According to RPBE//rev-vdW-DF2, the formation of SiH<sub>3</sub>SiH<sub>2</sub>SiH<sub>2</sub>* and HF* from Si<sub>3</sub>H<sub>8</sub>* and F* on the Si-terminated (021) surface of C49-TiSi<sub>2</sub> (lattice constants a < c < b) (remark: an adsorbate has partly split; the surface itself rearranges; a lower path, on which other bonds change too, may exist; a much lower path may exist) has an activation barrier from the separately adsorbed reactants of 2.29 eV.
At the scalar-relativistic PBE0 level, the Cl + Mo system (two neutral atoms in free space) (lowest-energy electronic solution found, head-on encounter, energy as E<sub>CM</sub>) (remark: not checked against measurements) shows a distance of closest approach (at 1000 eV) of 0.547 Å and a distance of closest approach (at 3000 eV) of 0.3743 Å.
At the transition-state theory on rev-vdW-DF2//r2SCAN+rVV10 (no better than guessing on published processes) level, the initial uptake of HfCl4 with no inhibitor on W(110), with half a layer of O in threefold hollows (2×1) versus amorphous SiO2 with 4.1 OH per nm² (precursor supplied at 10 Pa) (remark: this method missed its lab check on sticking probabilities; first steps on ideal surfaces, not a film's selectivity; one patch of a glass that a learned potential made; the slab has a lower form; this approach missed its lab check on selectivity; uptake on O-covered W may be too high) shows a log10 of the uptake rate on O-covered W over that on SiO2 (150 °C) of 0.1 and a log10 of the uptake rate on O-covered W over that on SiO2 (250 °C) of 0.1.
At the HSE06 on r2SCAN+rVV10 geometries level, a free-standing (100) film of 3 cation layers cut from polar orthorhombic (Pca21) Hf0.5Zr0.5O2 (polar axis c, Hf and Zr in alternate planes, bare, faces named by its polarization as cut) (remark: not checked against measurements; the film left that phase as it relaxed, and what it became depends on the search; the k-mesh can miss a band edge) shows an ionisation energy (polarization's positive face) of 8.30 eV, an ionisation energy (polarization's negative face) of 8.30 eV, an electron affinity (polarization's positive face) of 3.05 eV, an electron affinity (polarization's negative face) of 3.04 eV and a calculated band gap (counting any surface states) of 5.26 eV.
According to HSE06 (relaxed in HSE06), one added water molecule (whole or as two hydroxyls) in amorphous Ga-Zn oxide (Ga:Zn = 1:5) (remark: a learned potential made the glass; not checked against measurements, and a related check on crystals missed) has a standard deviation over sites beside voids of the energy as two hydroxyls less that as the whole molecule of 0.51 eV.
At the HSE06 on r2SCAN geometries level, a Ga atom (neighbours O at 1.83, 1.83 and 1.86 Å; H at 1.63 Å; nearest metal Zn at 3.09 Å; 1.63 Å from the defect) at an O vacancy holding two H (charge 0; as two H on metals; the missing O was bonded to 1 Ga and 2 Zn; nearest metals Zn at 1.7 Å, Ga at 2.2 Å, Zn at 2.6 Å, Zn at 3.3 Å and Ga at 3.7 Å) in low-density a-InGaZnO<sub>4</sub> (ρ = 5.53 g/cm³) (remark: such values missed their lab check; a learned potential made the glass; includes a lasting rearrangement of the glass) shows a quadrupole coupling C_Q of ⁷¹Ga of 7.8 MHz and a field-gradient asymmetry η of 0.75.
At the r2SCAN+rVV10 level, monolayer NbOCl<sub>2</sub> in the NbOI<sub>2</sub> structure (polar input structure, geometry optimized) (remark: this method missed its lab check) shows a polar displacement of the metals along the metal-oxygen chain axis of 0.118 Å.
At the ωB97M-V//PBE0-D3(BJ) level, the gas-phase reaction WO2Cl2 + H2O → WO2Cl(OH) + HCl (remark: not checked against measurements) shows a reaction enthalpy at 298 K of 11.6 kJ/mol, a Gibbs energy of reaction at 298 K and 1 bar of 10 kJ/mol, a Gibbs energy of reaction at 500 K and 1 bar of 8 kJ/mol and a Gibbs energy of reaction at 700 K and 1 bar of 6 kJ/mol.
At the B2GP-PLYP-D3(BJ)//ωB97X-D3(BJ) level, gaseous Ti(NEt2)⁻ (triplet, anion of: (diethylamido)titanium) (remark: the singlet is spin-contaminated, so the true gap is probably about twice this) shows an electronic energy of the singlet relative to the triplet of 0.60 eV.
At the rev-vdW-DF2 level, CO adspecies on the Si-terminated (011) surface of IrSi (cell axes b < a < c) shows a zero-point energy change on adsorption of 0.07 eV, a net Bader charge on the adsorbate of -0.25 e, a work function change on adsorption (one adsorbate per 1.57 nm²) of 0.16 eV and a highest harmonic wavenumber of the adsorbate of 1819 cm-1.
At the r²SCAN level, N at the (10-12)[1-210] symmetric tilt grain boundary in hcp Ru (most stable site, one solute atom per 0.69 nm²) shows a shortest N-Ru distance from the solute of 1.95 Å, a Bader charge of the N solute of -1.04 e and a Voronoi volume of the N solute of 9.5 Å³.
At the r2SCAN + Boltzmann transport with a constant mean free path level, ordered ZrSb<sub>0.5</sub>P<sub>0.5</sub> (No. 194) (r²SCAN geometry) (remark: not checked against measurements) shows a transverse orbital magnetoresistance Δρ/ρ (averaged over three axes, with field times mean free path at 100 T nm) of 4.4 %, a transverse orbital magnetoresistance Δρ/ρ (averaged over three axes, with field times mean free path at 1000 T nm) of 110 %, a longitudinal orbital magnetoresistance Δρ/ρ (averaged over three axes, with field times mean free path at 100 T nm) of 2.6 % and a longitudinal orbital magnetoresistance Δρ/ρ (averaged over three axes, with field times mean free path at 1000 T nm) of 33 %.
At the HSE06-D3(BJ)//r2SCAN+rVV10 with a CCSD(T) cluster correction level, the etch step (*N)3Si(NH2) + HF(g) + HF(g) → (*N)2SiF(NH2) + *NH + HF(g) (HF breaking the Si-N back bond, with a second HF as the proton's relay) on NH<sub>2</sub>/NH-terminated β-Si<sub>3</sub>N<sub>4</sub>(10-10) (4.5 NH<sub>2</sub>/nm², 4.5 NH/nm²) (computational cell spanning 1.32 nm² in the surface plane) (remark: r2SCAN+rVV10 missed its lab check on barriers; a higher saddle may lie on the way; a lower path may exist; the saddle covers only a later part of the step; the saddle covers only part of the step) shows a reverse barrier (from the adsorbed products) of 1.65 eV.
According to r2SCAN+rVV10, the reaction O-H* + MoO2Cl2 → O-MoO2Cl* + HCl at a full inhibitor layer of benzenethiol (bound by PhSH + OH* → C6H5S* + H2O; 2.7 per nm²), less one molecule per cell, on a-Al<sub>2</sub>O<sub>3</sub> with a surface OH coverage of 7.2 per nm² (cell footprint 1.11 nm²) (remark: not checked against measurements; one patch of a glass that a learned potential made; the slab has a lower form) has a transition-state energy (relative to the separated reactants) of -0.09 eV, an activation barrier (from the adsorbed state) of 1.25 eV, a reaction energy (from the separated reactants to the adsorbed products) of -0.38 eV and a reaction energy (from the separated reactants to the separated products) of -0.17 eV.
At the transition-state theory on r2SCAN+rVV10 level, the reaction Ru(cymene)(chd) → Ru(cymene)* + chd (with one of the surface's OH pulled off it and onto the Ru in the product's settled form; Ru(cymene)(chd) = (1,3-cyclohexadiene)(p-cymene)ruthenium) on Cu<sub>2</sub>O(100) with 5.6 bridging OH/nm² (model of native copper oxide) (A = 1.43 nm², P = 10 Pa) (remark: not checked against measurements; with estimated vibrations) shows a Arrhenius activation energy of desorption of the gaseous product (250 °C) of 0.75 eV, a log10 of the prefactor of desorption of the gaseous product in s⁻¹ (250 °C) of 16.0 and a log10 of the rate constant of desorption of the gaseous product in s⁻¹ (250 °C) of 8.8.
According to r2SCAN ΔSCF on r2SCAN+rVV10 geometries, a C atom (bonded to 2 H, O and C) of intact adsorbed EtOH on clean Mo(110) (adsorbed at a surface density of 0.89 × 10¹⁴ per cm²) has a core-level C 1s binding energy (from the Fermi level, calibrated to one measured line) of 286.77 eV.